DFT results

Formula	Space group	Case	Method	Result
AgCuGa2Se4	I-4	Si_Ga, site 2b, x/a = 0, y/b = 0, z/c = 0.5	DFT-HSE06	transition level above valence band (+1/0) 1.30 eV; transition level below conduction band (+1/0) 0.01 eV
Y3ScAl4	P4/mmm	(100) surface, ending in 4 Al over Y3Sc	DFT-r2SCAN	work function 4.03 eV
scrutinyite (plumbic oxide)	-	(010) surface plane, top layer 2 O, then Pb	DFT-r2SCAN	outer atoms move out from slab middle (O) 0.03 Å
chalcopyrite magnesium germanium diphosphide (001) surface	-	top layer half a layer of P, then MgGe, from the bulk band edges	DFT-r2SCAN	ionization energy 5.63 eV
SrZnNiF6	P-31c	(10-11) surface, ending in F over F and Zn, from the bulk band edges	r2SCAN+U	electron affinity 2.24 eV
manganic fluoride (11-1) surface	C2/c	top layer F, then 2 F, from the bulk band edges	DFT-HSE06	ionization energy 9.43 eV
Ba0.75Sr0.25MoO4	I4_1/a	random substitutional alloy	DFT-r2SCAN	energy of formation -2.76 eV/atom
As4Ga4HgSe	R3m	N_Se, growth conditions most conducive to defect formation	r2SCAN+rVV10 with HSE06 band edges	formation energy with Fermi level in mid gap 2.61 eV